Q: What does r²SCAN give for monoclinic Ga2S3 (C2/c)?
A: The net magnetic moment is 0.0 μB/atom.

Q: What does r²SCAN+U give for triclinic Lu3CuO6 (P-1)?
A: The volume is 12 Å³/atom.

Task: estimate the r²SCAN+rVV10 result for rhombohedral CN (R-3m).
Answer: density 1.99 g/cm³, energy above competing phases 299 meV/atom and cohesive energy 5.98 eV/atom

Q: What does r²SCAN give for orthorhombic Li2BaIn (Pmmn)?
A: The shear modulus is 8 GPa and the Young's modulus is 21 GPa.

Q: What does r²SCAN+rVV10 give for hexagonal Nb2AlB6 (P6/mmm)?
A: The net magnetic moment is 0.0 μB/atom.

Task: estimate the r²SCAN result for a (100)-oriented tetragonal HoRh2Sn surface (I4/mmm).
Answer: surface energy 1.3 J/m2

Q: What does r²SCAN give for a (10-14)-oriented rhombohedral Sr14Sn3As12 surface (R3)?
A: The surface energy is 0.7 J/m2.

Q: What does r²SCAN give for Mn3Fe (P4/mmm)?
A: The formation energy is 0.0 eV/atom.